Simulation summary

formula, system, theory, remark, result
reaction HfCpCl3* → Hf(cyclo[CCHCHCHCH])Cl3* + H* on Si-terminated HfSi(210) (axes b < c < a), -, harmonic transition-state theory on rev-vdW-DF2, "this method missed its lab check on barriers; an adsorbate's ring lies on the surface, and has nearly left its metal; the barrier may be too low, as DFT didn't follow the whole path", "log10 of the reverse rate constant in s⁻¹ at 300 °C, per site at unit coverages 5.5"
the reaction Ni(tmeda)(CH3)Cl* + H* → Ni(tmeda)Cl* + CH4* on Al-terminated NiAl(100), tmeda: tetramethylethylenediamine, harmonic transition-state theory on RPBE//rev-vdW-DF2, -, "log10 of the reverse rate constant in s⁻¹ at 300 °C, per site at unit coverages -7.8"
"SiH3Cl* → SiH3* + Cl* on Br-precovered, Si-terminated tetragonal MoSi2(112) (6.5 Br/nm²)", slab cell with a surface area of 1.24 nm², harmonic transition-state theory on r²SCAN+rVV10//rev-vdW-DF2, "the same calculation in rev-vdW-DF2 missed its lab check on clean surfaces' barriers; the surface itself rearranges; the layer rearranges into a higher form than its reference, and a lower one may exist; the layer has a lower arrangement that the search missed; the barrier may be too high, as the path starts above the reactants' lowest state", "log10 of the reverse rate constant in s⁻¹ at 300 °C, per site at unit coverages -5.9"
cleavage of the AlH2–acac bond of adsorbed AlH2(acac) on the Al-terminated (10-11) surface of Ni2Al3, acac: acetylacetonate, harmonic transition-state theory on rev-vdW-DF2, "this method missed its lab check on barriers; the saddle has no imaginary mode on a rigid slab; the barrier may be far too high, as the path may not begin at the reactant's lowest pose", "log10 of the reverse rate constant in s⁻¹ at 300 °C, per site at unit coverages 8.6; log10 of the reactive sticking coefficient at 300 °C 0.0"